DFT results

| compound | symmetry | case | theory | remark | result |
|---|---|---|---|---|---|
| GeSi2 | C2/m | -3% biaxial strain in the (001) plane | DFT (PBEsol) | doubtful | elastic strain energy 25.96 meV atom⁻¹ |
| ilmenite-type manganese metastannate | - | -0.75% biaxial strain in the (0001) plane | SevenNet-l3i5 (machine-learned potential) | - | elastic strain energy 1.243 meV atom⁻¹; mean in-plane normal stress in the tension-positive convention -2.122 GPa |
| rhombohedral La2TiFeO6 | R-3 | -2% biaxial strain in the (0001) plane | SevenNet-l3i5 (machine-learned potential) | - | elastic strain energy 7.802 meV atom⁻¹; mean in-plane normal stress in the tension-positive convention -4.949 GPa |
| rutile magnesium fluoride | - | -1.2% biaxial strain in the (001) plane | r2SCAN+D3(BJ) | - | elastic strain energy 1.992 meV atom⁻¹; mean in-plane normal stress in the tension-positive convention -2.523 GPa |
| hexagonal LuAlO3 (LuAP) | P6_3/mmc | -1% biaxial strain in the (10-10) plane | DFT (r2SCAN) | - | elastic strain energy 2.542 meV atom⁻¹; mean in-plane normal stress in the tension-positive convention -3.273 GPa |
| tetragonal ordered AlP0.5As0.5 | P-4m2 | -1% uniaxial strain along [110] | r2SCAN+rVV10 | - | elastic strain energy 0.529 meV atom⁻¹; axial stress under uniaxial loading (tensile positive) -0.839 GPa |
| rhombohedral ordered Hf0.4Zr0.6C | R-3m | -0.5% uniaxial strain along [1-100] | PET-OMAD-S (machine-learned potential) | - | elastic strain energy 0.332 meV atom⁻¹; axial stress under uniaxial loading (tensile positive) -1.659 GPa |
| rhombohedral MgGeN2 (magnesium germanium nitride) | R3m | -2% biaxial strain in the (0001) plane | DFT-LDA | - | elastic strain energy 10.55 meV atom⁻¹; mean in-plane normal stress in the tension-positive convention -7.524 GPa |
| orthorhombic ordered Mg0.5Zn0.5O | Ima2 | +1.5% uniaxial strain along [010] | MACE-MPA-0 (machine-learned potential) | - | elastic strain energy 1.024 meV atom⁻¹; axial stress under uniaxial loading (tensile positive) 1.763 GPa |
| MgLa2O4 | I4/mmm | +1.6% biaxial strain in the (001) plane | LAK | - | elastic strain energy 4.509 meV atom⁻¹; mean in-plane normal stress in the tension-positive convention 3.566 GPa |
| In3PAsSb | Imm2 | -0.75% biaxial strain in the (100) plane | AM05 | - | elastic strain energy 1.007 meV atom⁻¹; mean in-plane normal stress in the tension-positive convention -0.751 GPa |
| tetragonal NbP (niobium phosphide) | I4_1md | +2% biaxial strain in the (001) plane | DFT (PBE) | - | elastic strain energy 13.79 meV atom⁻¹; mean in-plane normal stress in the tension-positive convention 7.016 GPa |
| hexagonal lanthanum(III) oxide | - | -1% uniaxial strain along [1-100] | PET-MAD-S 1.6 (machine-learned potential) | - | elastic strain energy 0.316 meV atom⁻¹; axial stress under uniaxial loading (tensile positive) -0.654 GPa |
| columbite magnesium niobate | - | +1.5% shear strain between [100] and [010] | SevenNet-0 (machine-learned potential) | - | elastic strain energy 0.416 meV atom⁻¹; shear stress component 0.746 GPa |
| GaAl2N3 | P3m1 | +2% biaxial strain in the (11-20) plane | DFT (PBEsol) | - | elastic strain energy 11.32 meV atom⁻¹; mean in-plane normal stress in the tension-positive convention 8.362 GPa |
| monoclinic PbCd5S2Se4 | Cm | +0.75% uniaxial strain along [010] | DFT (r2SCAN) | - | elastic strain energy 0.165 meV atom⁻¹; axial stress under uniaxial loading (tensile positive) 0.295 GPa |